Q: What does hybrid DFT (HSE06) give for AsInSe (space group Pnma, no. 62)?
A: The theoretical minimum direct band gap is 1.33 eV.

Task: estimate the hybrid DFT (HSE06) result for Sr$_{2}$P$_{4}$O$_{12}$·6H$_{2}$O (space group P-1, no. 2).
Answer: theoretical minimum direct band gap 7.50 eV

Task: estimate the hybrid DFT (HSE06) result for InScSe$_{2}$ (space group R-3m, no. 166).
Answer: theoretical minimum direct band gap 1.45 eV

Task: estimate the hybrid DFT (HSE06) result for BiInS$_{2}$Se (space group Pnma, no. 62).
Answer: theoretical minimum direct band gap 1.97 eV and theoretical band gap with SOC 1.62 eV